Calculated properties

Formula	Space group	Theory	Formation enthalpy [eV per atom]
HfNb3CN3	Amm2	GGA-PBEsol	-1.29
Ag2Sn2C3	R3m	GGA-PBEsol	1.17
BaPd2Sb2	P4/mmm	r²SCAN	-0.78
LuAlZr2O7	Imma	MACE-MPA-0 (machine-learned potential)	-3.10
NaPbAs	P4/nmm	GGA-PBEsol	-0.10
Ta2GeSn	P-6m2	GGA-PBEsol	1.23
Ba2YTaO6	P4/mmm	MACE-MPA-0+D3(BJ) (machine-learned potential)	-3.33
Li2C3	C2/m	LDA	0.35